First-principles data

Formula & Space group & Functional & Result \\
\hline
CaZrSi₂O₇ & C2, No. 5 & r2SCAN & electronic permittivity 3.18 \\
Mg₂VO₃ & P3̄m1, No. 164 & HSE06, on the structure from r²SCAN & electronic permittivity 3.75 \\
Cs₂W(O₂)₄ & P2₁/c, No. 14 & r²SCANh & electronic permittivity 2.60; lowest optical vibration at Γ 30 cm⁻¹; highest vibration at Γ, with the longitudinal shift 957 cm⁻¹ \\
Zn2GeS4 & I-42m & B3LYP & electronic permittivity 5.10; lowest optical vibration at Γ 98 cm⁻¹; highest vibration at Γ, with the longitudinal shift 401 cm⁻¹ \\
BaZn₂O₃ & Immm, No. 71 & r2SCAN & electronic permittivity 4.37; lowest optical vibration at Γ 91 cm⁻¹; highest vibration at Γ, with the longitudinal shift 607 cm⁻¹ \\
LiMnTiO₄ & C2/c, No. 15 & HSE06, on the structure from r²SCAN & electronic permittivity 4.39 \\
Al5O6(BO3) & Cmc21 & r2SCAN & electronic permittivity 2.58; lowest optical vibration at Γ 122 cm⁻¹; highest vibration at Γ, with the longitudinal shift 1440 cm⁻¹ \\
Fe3PaO8 & Cmmm & HSE06, on the structure from r²SCAN+U & electronic permittivity 7.34 \\
ZrSnO₄ & Cmmm, No. 65 & r2SCAN & electronic permittivity 4.32; lowest optical vibration 124 cm⁻¹; highest vibration at Γ, with the longitudinal shift 765 cm⁻¹; largest principal refractive index 2.16; largest principal Born charge of Zr 6.31 e \\
Sr₂Mn₂O₅ & Pbam, No. 55 & HSE06, on the structure from r²SCAN & electronic permittivity 4.89 \\
La4Ce7O20 & P-1 & r2SCAN & electronic permittivity 5.61; lowest optical vibration at Γ 83 cm⁻¹; highest vibration at Γ, with the longitudinal shift 588 cm⁻¹; mean frequency of the polar vibrations 203 cm⁻¹ \\
ordered MgSe₀.₇₅S₀.₂₅ & R3m, No. 160 & r2SCAN & electronic permittivity 4.14 \\
Li2Ba6Ti16O39 & C2/m & r²SCANh & electronic permittivity 4.61; lowest optical vibration at Γ 58 cm⁻¹; highest vibration at Γ, with the longitudinal shift 927 cm⁻¹ \\
orthorhombic Sr₂Si & - & HSEsol & electronic permittivity 12.30; lowest optical vibration at Γ 63 cm⁻¹; highest vibration at Γ, with the longitudinal shift 257 cm⁻¹ \\
Ca₃W₂O₉ & R3̄c, No. 167 & HSE06 & electronic permittivity 4.23; lowest optical vibration at Γ 31 cm⁻¹; highest vibration at Γ, with the longitudinal shift 916 cm⁻¹ \\
Pb₂HgO₂Cl₂ & C2/m, No. 12 & HSEsol & electronic permittivity 4.69; lowest optical vibration at Γ 52 cm⁻¹; highest vibration at Γ, with the longitudinal shift 617 cm⁻¹ \\
Bi₂Mo₂O₉ & Pbcn, No. 60 & r²SCANh & electronic permittivity 5.34; lowest optical vibration at Γ 30 cm⁻¹; highest vibration at Γ, with the longitudinal shift 1013 cm⁻¹ \\
Na₂MgSi₃O₈ & P2₁, No. 4 & HSE06 & electronic permittivity 2.29; lowest optical vibration at Γ 68 cm⁻¹; highest vibration at Γ, with the longitudinal shift 1180 cm⁻¹ \\
Ga₂Te₅ & I4/m, No. 87 & HSEsol & electronic permittivity 12.75; lowest optical vibration at Γ 65 cm⁻¹; highest vibration at Γ, with the longitudinal shift 241 cm⁻¹ \\
Mg₄MnTe₅ & I4̄, No. 82 & HSE06, on the structure from r²SCAN+rVV10 & electronic permittivity 5.15 \\
YScN₂ & R3̄m, No. 166 & r²SCANh & electronic permittivity 8.71; lowest optical vibration at Γ 169 cm⁻¹; highest vibration at Γ, with the longitudinal shift 626 cm⁻¹ \\
Ca4MnO5 & I4/m & HSE06, on the structure from r²SCAN+U & electronic permittivity 3.56 \\
tetragonal SrMoO₄ & - & r²SCANh & electronic permittivity 3.36; lowest optical vibration at Γ 98 cm⁻¹; highest vibration at Γ, with the longitudinal shift 935 cm⁻¹ \\
BaV₄O₉ & P2/c, No. 13 & HSE06, on the structure from r²SCAN+U & electronic permittivity 4.62 \\